{"compound": "monoclinic AgAuPd2", "space_group": "C2/m", "system": "under an applied pressure of 10 GPa", "method": "vdW-DF-cx", "average volume per atom [A^3/atom]": 15.0}
{"compound": "ScBi2AlO6", "space_group": "R3", "system": "+3% biaxial strain in the (0001) plane, other dimensions held", "method": "HSE06", "calculated band gap [eV]": 4.21}
{"compound": "fluorite-type CoSi2", "space_group": "Fm-3m", "system": "at 15 GPa", "method": "LDA", "remark": "without LO-TO splitting", "maximum zone-center phonon frequency (no LO-TO splitting) [cm⁻¹]": 392}
{"compound": "trigonal Mo3NbS7Se", "space_group": "P3m1", "system": "biaxial ε∥ = +0.5%, (0001) plane", "method": "GFN1-xTB (tight binding)", "remark": "doubtful: it relaxed to a cell whose proportions differ from the given one's by over 8%", "average volume per atom [A^3/atom]": 17.7}
{"compound": "InGaSeTe", "system": "sheet", "method": "PBE0@PBE", "remark": "doubtful", "E_vac − E_VBM [eV]": 5.60}
{"compound": "GaSe", "system": "nanosheet, in-plane strain: +2.4%, biaxial", "method": "PBE", "E(ε) − E(0) [meV per atom]": 8.436, "mean in-plane stress (σxx + σyy)/2 (negative in compression) [N/m]": 1.850}
{"compound": "trigonal Sn2SSe3", "space_group": "P3m1", "system": "biaxial ε∥ = +2%, (0001) plane", "method": "PET-OMat-S+D3(BJ) (machine-learned potential)", "average volume per atom [A^3/atom]": 24.8}
{"compound": "rhombohedral Al4P3As", "space_group": "R3m", "system": "under +2.25% shear between [1-100] and [0001]", "method": "r2SCAN+D3(BJ)", "me* [m0]": 0.32}
{"compound": "rhombohedral Nb2TaN3", "space_group": "R32", "system": "biaxial ε∥ = -3%, (0001) plane", "method": "PBEsol", "remark": "without LO-TO splitting", "maximum zone-center phonon frequency (no LO-TO splitting) [cm⁻¹]": 620}
{"compound": "orthorhombic MoSb2", "space_group": "Pnnm", "system": "biaxial ε∥ = +0.8%, (001) plane", "method": "PBEsol", "average volume per atom [A^3/atom]": 22.9}
{"compound": "NbMoSSe3", "space_group": "P3m1", "method": "GFN1-xTB (tight binding)", "remark": "without LO-TO splitting", "maximum zone-center phonon frequency (no LO-TO splitting) [cm⁻¹]": 350}
{"compound": "orthorhombic Sn4Pt", "space_group": "Ccce", "system": "biaxial ε∥ = -1.2%, (001) plane", "method": "r²SCAN", "maximum first-shell bond length around tin [Å]": 3.019, "perpendicular strain ε⊥ along the (001) normal [%]": 0.856}